Calculated properties

RPBE//rev-vdW-DF2 predicts that the reaction CH3CH2OH* → CH2CH2OH* + H* on Rh(111) precovered with 2.5 Me-amd per nm² (1.57 nm² cell, Me-amd: N,N'-dimethylacetamidinate) (remark: the reactant is unbound in this method, so this means little) has an activation barrier from the adsorbed reactant of 1.11 eV. HSE predicts that the Mg–H complex (Mg(B)–H(i)) in hexagonal boron nitride (at the measured lattice, charge -1, spin 1/2, about Cs symmetry, nucleus: N with 2 B at 1.39 to 1.40 Å and 1 Mg at 1.95 Å, 3.97 Å from the atom with the most spin, mean of 2 alike) (remark: this charge is never the stable one) has an isotropic ¹⁴N hyperfine coupling a of 0.86 MHz, an axial ¹⁴N hyperfine coupling b (A∥ = a + 2b) of 0.18 MHz, a quadrupole coupling eQVzz/h of ¹⁴N of -2.82 MHz, a field-gradient asymmetry η of 0.44, a net spin on the atom (in its Voronoi cell) of 0.002 electrons and a net p spin on the atom (in its PAW sphere) of 0.001 electrons. r²SCAN-D4/SMD//B3LYP-D4 predicts that the aqueous cleavage of the Sn-N bond of SnF3-NHSn(OH)3 (a cluster model of the oxidised surface of a nitride of Sn) by OH⁻ (3 further explicit waters, etchant at 1 mol/L, hydrolysis) (remark: this method missed its lab check; includes the metal's uptake of water; the metal may hold too few waters; forms with a further bridge, which can be much lower, were left out) has a Gibbs energy of the reactant complex relative to the separated reactants (25 °C) of -265.4 kJ/mol and a Gibbs energy of the product complex relative to the separated reactants (25 °C) of -259.8 kJ/mol. RPBE//r²SCAN+rVV10 predicts that the reaction Y(HCOO)2* + F* → Y vacancy + YF(HCOO)2(g) at a top Y atom (originally bonded to 8 F) on YF3(010) (1.66 nm² cell) (remark: not checked against measurements) has a desorption energy of the etch product of 2.49 eV. r²SCAN predicts that Pca2₁ HfO2 with 6.25% La on cation sites, compensated by vacancies on 1.56% of O sites (Hf30La2O63 SQS (one configuration), (001) film strained biaxially by -2%, collective polarization reversal, o-t-o path) (remark: not checked against measurements; the tetragonal structure is distorted) has a switching barrier of 77.1 meV per formula unit, an energy of the reversed state relative to the start, with the dopants left in place of 51.8 meV per formula unit and a spontaneous polarization (half the charge switched along c) of 51.5 μC/cm². r²SCAN on HSE06 geometries gives the Sc–C complex (Sc(Si)–C(i)) in 4H-silicon carbide in P6_3mc, hexagonal (4H polytype, charge 0, spin 1/2, on the quasi-cubic site of Si, about Cs symmetry, nucleus: Sc with 6 C at 2.09 to 2.61 Å, part of the defect, 2.34 Å from the atom with the most spin) a net spin on the atom (in its Voronoi cell) of 0.143 electrons. PBEsol ΔSCF on r²SCAN geometries gives Sc on Zn's site in zinc-blende ZnS in F-43m (charge +1, atom: S with 3 Zn at 2.38 Å and 1 Sc at 2.44 Å, 2.4 Å from the defect) (remark: such values missed their lab check, which had only other elements) a core-level S 2p binding-energy shift (relative to the perfect crystal) of 0.43 eV. HSE06 on r²SCAN geometries gives an O atom (bonded to 1 In, 2 Ga and 1 Zn; 3.51 Å from the defect) at interstitial H (charge -1; as H on metal; nearest metals In at 1.8 Å, Ga at 2.5 Å, Zn at 2.7 Å, In at 3.0 Å and Ga at 3.1 Å) in amorphous 3:2:1 indium-gallium-zinc oxide (remark: such values missed their lab check; a learned potential made the glass; usually not the lowest form at this charge) a quadrupole coupling C_Q of ¹⁷O of -2.82 MHz. harmonic transition-state theory on rev-vdW-DF2 gives Al–Cl bond cleavage in Al(CH3CH(CH2)CH3)Cl* to give Al(CH3CH(CH2)CH3)* and Cl* on Al-terminated Ni2Al3(10-11) (remark: this method missed its lab check on barriers) a log10 of the forward rate constant in s⁻¹ (200 °C) of 12.0, a log10 of the forward rate constant in s⁻¹ (300 °C) of 12.1, a log10 of the forward rate constant in s⁻¹ (400 °C) of 12.2 and a log10 of the backward rate constant in s⁻¹ (300 °C, per site at unit coverages) of 8.2. r²SCAN+rVV10 predicts that the reaction O-SnMe3* + H2O → O-SnMe2(OH)* + CH4 (co-reactant's ligand exchange; following O-H* + SnMe4 → O-SnMe3* + CH4; the grafted Sn is bonded to one O of the surface) on hydroxylated β-Ga2O3(010) surface (5.8 terminal OH nm⁻², 5.8 bridging OH nm⁻²) (1.37 nm² surface cell) has a H-C distance at the transition state (a bond that the reaction forms) of 1.29 Å, a Sn-O distance at the transition state (a bond that the reaction forms) of 2.95 Å, a O-H distance at the transition state (a bond that the reaction breaks) of 1.39 Å, a Sn-C distance at the transition state (a bond that the reaction breaks) of 2.37 Å and a lower bound on the transition state's imaginary frequency of 842 cm-1. ωB97X-D3(BJ) predicts that the gas-phase oxidative addition Rh(C2H4)2(acac) + N2H4 → Rh(C2H4)2(acac)(NH2)2 (acac: acetylacetonate) has a Hirshfeld charge on the Rh in the product of 0.51 e. HSE06-D3(BJ)//r²SCAN+rVV10 predicts that the reaction Zr* + 4 F* + 3 CH3OH(g) → ZrF(OCH3)3(g) + 3 HF(g) at the added Zr atom (originally bonded to 6 F) on β-ZrF4(100) with one ZrF4 adunit (1.54 nm² surface cell) (remark: r2SCAN+rVV10 missed its lab check on which materials etch) has an overall reaction energy per atom removed of 2.84 eV. RPBE//rev-vdW-DF2 gives the reaction HCHO* → HCO* + H* on Ru(0001) precovered with 1.9 chd per nm² (1.59 nm² cell, chd: 1,3-cyclohexadiene) (remark: not checked against measurements; an adsorbed state may be short-lived) a reaction energy (each species adsorbed separately) of -0.48 eV. ωB97X-D3(BJ) gives the gas-phase ligand exchange Rh(acac)(cod) + SiH2Cl2 → RhH(cod) + SiHCl2OC(CH3)(CHC(CH3)(O)) (acac: acetylacetonate, cod: 1,5-cyclooctadiene) a reaction entropy at 298 K and 1 bar of 21.3 J/(mol K) and a zero-point contribution to the reaction enthalpy of -2.0 kJ/mol. HSE06 on r²SCAN geometries predicts that a Zn atom (bonded to 4 O; 3.96 Å from the defect) at an O vacancy (charge +2; the missing O was bonded to 1 In and 2 Zn; nearest metals In at 2.1 Å, Zn at 2.3 Å, Zn at 2.4 Å, Zn at 3.1 Å and Zn at 3.1 Å) in amorphous In-Zn oxide (In:Zn = 1:5) (remark: such values missed their lab check; a learned potential made the glass) has a quadrupole coupling C_Q of ⁶⁷Zn of 16.7 MHz. HSE06 ΔSCF on r²SCAN geometries gives a Zn atom (neighbours O at 1.93, 1.97, 1.98 and 2.13 Å; nearest metal Zn at 2.78 Å; 2.7 Å from the defect) at interstitial H (charge +1; as a hydroxyl; nearest metals Zn at 2.5 Å, Zn at 2.5 Å, Zn at 2.7 Å, Zn at 2.7 Å and In at 2.8 Å) in a-In-Zn-O (cation ratio In:Zn = 1:2) (remark: not checked against measurements; a learned potential made the glass; without the cell's charged background, about 0.2 eV higher per unit of positive charge) a core-level Zn 2p binding-energy shift (relative to its element's mean in the defect-free film) of 0.40 eV. r²SCAN with half a core hole gives an O atom (neighbours Ga at 1.91 Å (which has 4 O), Zn at 1.97 Å (3 O), Zn at 2.15 Å (4 O), In at 2.16 Å (5 O)) in amorphous 1:3:2 indium-gallium-zinc oxide (defect-free quenched configuration #8, spectral broadening 1 eV, measured ZnO peak used as the energy calibration standard) (remark: not checked against measurements; a learned potential made the glass) a peak cross-section of the O K-edge absorption (1st of 2 peaks) of 1.07 Mb and a peak cross-section of the O K-edge absorption (2nd of 2 peaks) of 0.96 Mb. r²SCAN gives an O atom (bonded to 3 In and 1 Zn at 2.05 to 2.27 Å) in amorphous 1:1:4 indium-gallium-zinc oxide (pristine, quenched model 6) (remark: such values missed their lab check; a learned potential made the glass) a quadrupole coupling C_Q of ¹⁷O of 1.93 MHz and a field-gradient asymmetry η of 0.84. HSE06 on r²SCAN geometries gives an O atom (bonded to 4 In; to 3 In and 1 Ga without the defect; 3.02 Å from the defect) at an O vacancy (charge 0; the missing O was bonded to 3 In and 1 Ga; nearest metals In at 1.5 Å, In at 2.4 Å, Ga at 2.5 Å, In at 2.6 Å and In at 2.8 Å) in a-In-Ga-O (cation ratio In:Ga = 3:1) (remark: such values missed their lab check; a learned potential made the glass; it may ionize in a larger cell; includes a lasting rearrangement of the glass; the sign means little, as η is near 1) a quadrupole coupling C_Q of ¹⁷O of 2.32 MHz. HSE predicts that an O-vacancy center near the interface of a nitrided SiO2 gate dielectric on polar-oriented 4H-SiC (in amorphous SiO2, 5.4 Å from interface 2 (nitrided SiO2 on C-face 4H-SiC(000-1)), site bonded to 2 Si) (remark: one site in one model; the carrier is trapped on other atoms nearby; its rebonding leaves an atom further out short of a bond; this method missed its lab check; includes rebonding) has a mass-weighted displacement ΔQ between the charge states (+1/0) of 10.8 amu^½ Å. GGA-PBEsol predicts that perovskite CaTiO3 with 4 Na for Ca and 4 Nb for Ti in 8 formula units (one quasi-random cell, stress-free, space group P1) (remark: not checked against measurements) has a lowest zone-center optical phonon (40-atom cell, no LO-TO splitting) of 66 cm-1 and a highest zone-center optical phonon (40-atom cell, no LO-TO splitting) of 862 cm-1. transition-state theory on ωB97M-V//r²SCAN+rVV10 predicts that the reaction GaCl3(g) + H* → GaCl2* + HCl(g) (exchange with a surface group; the molecule's Cl atom bonds to the surface group's H atom, and the rest of the molecule stays on the surface) at a surface P atom on InP(001) 2×2 surface under H coverage (one H adsorbed on each dimer, 1.39 nm² slab cell) (remark: not checked against measurements; the products lie above the transition state; the saddle may be that of another motion) has a log10 of the rate of crossing the barrier in s⁻¹ (from the gas at 1 Torr, per free site, 700 °C) of 1.6, a log10 of the rate constant of crossing the barrier in s⁻¹ (from the adsorbed state, 400 °C) of -1.6, a log10 of the rate constant of crossing the barrier in s⁻¹ (from the adsorbed state, 550 °C) of 1.2 and a log10 of the rate constant of crossing the barrier in s⁻¹ (from the adsorbed state, 700 °C) of 3.1. HSE06 ΔSCF on r²SCAN+rVV10 geometries gives a C atom (in C6H13O3V; bonded to O and 2 C) of the adsorbed product of the step O-VO(OiPr)2* + H → O-VO(OiPr)(OCMe2)* + H2 (earlier: VO(OiPr)3 binds at O-H and loses OiPr as iPrOH) on α-cristobalite SiO2(101) with 4.9 single silanols per nm² (coverage 0.61 per nm²) (remark: its lab check passed, but had no case like this; the product may have lower forms; less sure, as electrons probably drifted into a level that the hole pulls down) a core-level C 1s binding energy (from the vacuum level of the adsorbate-free surface, calibrated to one measured line) of 293.13 eV. GGA-PBEsol gives diffusion of the pair of substitutional Cl and a vacancy on Ti sites along the (011) twin boundary in C54 TiSi2 (with a the shortest axis and c the longest) (remark: not checked against measurements; the defect's lowest form includes an antisite, and might come apart; a path might leave an antisite behind) a migration barrier (along [100]) of 3.76 eV, a migration barrier in the easiest direction minus the bulk's of -0.72 eV and a migration barrier in the easiest direction minus the bulk's, plus the segregation energy of -1.48 eV.